According to GGA-PBEsol, a two-dimensional (2D) nanosheet of As2Te3 (-1.5% uniaxial strain along a shortest lattice vector) (remark: without LO-TO splitting) has an ω_max(Γ) of 212 cm⁻¹.